Calculated properties

(0001)-oriented hexagonal Au-In compound Au2In3 surface (P63/mmc), slab thickness = 6.6 Å / r²SCAN / density of states within about 0.2 eV of the Fermi energy: 0.338 states/eV per atom
(110)-oriented tetragonal Ru-Rh-Pt compound RuRh2Pt surface (P4mm), slab thickness = 3.8 Å / PBEsol / density of states within about 0.2 eV of the Fermi energy: 1.909 states/eV per atom
orthorhombic zirconium cobalt silicide (ZrCoSi) (Pnma), (010)-oriented surface, slab thickness = 7.6 Å / r2SCAN+rVV10 / density of states within about 0.2 eV of the Fermi energy: 0.782 states/eV per atom
(100)-oriented monoclinic Sc4TiO4Se4 surface (C2/m), slab thickness = 6.6 Å / HSE12s / density of states within about 0.2 eV of the Fermi energy: 0.284 states/eV per atom
cubic magnesium rhodium carbide (Mg2Rh6C) (Fm-3m) / PBEsol / density of states within about 0.2 eV of the Fermi energy: 0.698 states/eV per atom / G_H: 101.0 GPa / aggregate Young's modulus Y (VRH): 262.0 GPa / C11: 319.9 GPa / C12: 164.2 GPa / C44: 120.2 GPa
(10-10)-oriented hexagonal La-Pd-Zn compound La2Pd3Zn6 surface (P-62m), slab thickness = 13.2 Å / HISS (remark: doubtful) / density of states within about 0.2 eV of the Fermi energy: 0.390 states/eV per atom
tetragonal strontium magnesium palladium germanide (SrMgPdGe2) (I-4m2), (100)-oriented surface, slab thickness = 6.4 Å / r2SCAN+rVV10 (remark: doubtful) / density of states within about 0.2 eV of the Fermi energy: 0.481 states/eV per atom
Mn5FeCo6 (Cmmm), (010) surface, 11.9 Å film / r2SCAN+rVV10 / density of states within about 0.2 eV of the Fermi energy: 0.715 states/eV per atom / spin polarisation of the electronic states near the Fermi level: 38.26 % / largest atomic spin magnetic moment: 3.659 Bohr magnetons
(110)-oriented tetragonal Fe-Pt-Pd compound FePt4Pd4 surface (I4/mmm), slab thickness = 11.6 Å / r²SCAN / density of states within about 0.2 eV of the Fermi energy: 0.887 states/eV per atom / spin polarisation of the electronic states near the Fermi level: -12.68 % / largest atomic spin magnetic moment: 3.584 Bohr magnetons
Mn4Al3, (001) film, about 10 Å thick ({100} on the underlying cubic axes), with Ga for the outermost Al / TASK / density of states within about 0.2 eV of the Fermi energy: 0.422 states/eV per atom / spin polarisation of the electronic states near the Fermi level: -7.22 % / largest atomic spin magnetic moment: 3.282 Bohr magnetons
tetragonal V-W compound VW8 (I4/mmm) / optB88-vdW / density of states within about 0.2 eV of the Fermi energy: 0.446 states/eV per atom
(110)-oriented tetragonal Ti-Ta-Bi compound Ti2TaBi surface (P4/mmm), slab thickness = 4.9 Å / PBEsol / density of states within about 0.2 eV of the Fermi energy: 1.611 states/eV per atom